Within r2SCAN+rVV10, Mn substituting for Fe in FePS in P21/c (1 in 12) is found to have a net spin moment of the cell of 1 μB and a largest spin moment on one atom of 1.440 μB.

Within DFT (PBEsol), neutral Vac_Zn in Mg3CdZn2O6 in C222 (48 atoms per supercell) is found to have a net spin moment of the cell of 2 μB and a largest spin moment on one atom of 0.338 μB.

Neutral Vac_O in FeAs2O in Pmc2_1 (32 atoms per supercell) was studied in rVV10, where its net spin moment of the cell equals 0.000 μB and its largest spin moment on one atom equals 2.939 μB.

A neutral O vacancy in YMn7O12 in Im-3 (40-atom cell) was studied in HSE12 (remark: not the ground state), where its net spin moment of the cell equals 56.01 μB and its largest spin moment on one atom equals 4.185 μB.

Sb substituting for S (3-fold site) in Al2S3 in I41md (1 in 24) was studied in r2SCAN+rVV10, where its net spin moment of the cell equals 1 μB and its largest spin moment on one atom equals 0.312 μB.

Pt_Ta in wolframite indium tantalate (25% Pt substitution) was studied in TASK, where its net spin moment of the cell equals 1 μB and its largest spin moment on one atom equals 0.377 μB.

Within DFT (PBEsol), Sr_Y (site 2 of 2) in YPS in Pnma (1/16 substitution) (remark: doubtful: the cell isn't fully relaxed) is found to have a net spin moment of the cell of 0.000 μB and a largest spin moment on one atom of 0.000 μB.

Sn substituting for Bi in K2ScBiTe4 in P2/m (1 in 4) was studied in hybrid DFT (HSE06) (remark: doubtful), where its net spin moment of the cell equals 1 μB.

Within DFT (PBEsol), Cd_In (site 4 of 4) in In2BAs3 in P3m1 (1/16 substitution) (remark: doubtful: the moment doesn't fit the electron count, so bands are partly filled on this k-mesh) is found to have a net spin moment of the cell of 0.719 μB and a largest spin moment on one atom of 0.070 μB.

Within DFT (PBEsol), Mo substituting for Al in MgAl2O4 spinel in Fd-3m (1 in 16) is found to have a net spin moment of the cell of 3 μB.

Ge_S (site 2 of 3) in titanium trisulfide in P2_1/m (1/24 substitution) was studied in r2SCAN+rVV10, where its net spin moment of the cell equals 0.000 μB and its largest spin moment on one atom equals 0.269 μB.

Within hybrid DFT (HSE06), a neutral Fe vacancy (site 1 of 5) in SrFe12O19 in P63/mmc (64-atom cell) (remark: doubtful: the run may have ended in a false, metastable or unconverged electronic or spin state) is found to have a net spin moment of the cell of 100 μB and a largest spin moment on one atom of 4.207 μB.

Hg_Al (site 2 of 2) in Sc2GaAl2N5 in R3m (1/8 substitution) was studied in r2SCAN+rVV10, where its net spin moment of the cell equals 1 μB and its largest spin moment on one atom equals 0.157 μB.

Nb_Hf in MnHfF6 in Fm-3m (1/4 substitution) was studied in DFT (r2SCAN), where its net spin moment of the cell equals 21 μB and its largest spin moment on one atom equals 4.445 μB.

Sr_Ba in Ba3Cr2S6 in R-3c (1/12 substitution) was studied in DFT (r2SCAN) (remark: not the ground state), where its net spin moment of the cell equals 24 μB and its largest spin moment on one atom equals 2.999 μB.

In_Sn in U2Ir2Sn in P4/mbm (25% In substitution) was studied in DFT (PBEsol) (remark: doubtful), where its net spin moment of the cell equals 6.937 μB.